{"formula": "V_O near the orthorhombic Hf0.5Zr0.5O2(100)/amorphous Al2O3 interface", "case": "mixed Al/Hf/Zr coordination (2/1/1), 0.1 Å inside a-Al2O3 from interface 2", "xc": "TASK", "remark": "one site in one model; shallow levels aren't counted; a lower structure may be missing; a broken-symmetry spin state", "thermodynamically stable charge state at EF = E_VBM of orthorhombic Hf0.5Zr0.5O2 [e]": 2, "stable charge state with the Fermi level at the CBM of orthorhombic Hf0.5Zr0.5O2 [e]": -2}
{"formula": "O vacancy with 2 N in place of 2 O beside it near the interface of orthorhombic Hf0.5Zr0.5O2(100) on amorphous SiO2", "case": "0.3 Å deep in the o-phase Hf0.5Zr0.5O2, relative to interface 1", "xc": "HISS", "remark": "one site in one model; shallow levels aren't counted; the defect moves or rebonds away from this site; includes a wider rearrangement of the stack; a more oxidized form may be more stable", "thermodynamically stable charge state at EF = E_VBM of orthorhombic Hf0.5Zr0.5O2 [e]": 6, "stable charge state with the Fermi level at the CBM of orthorhombic Hf0.5Zr0.5O2 [e]": -2}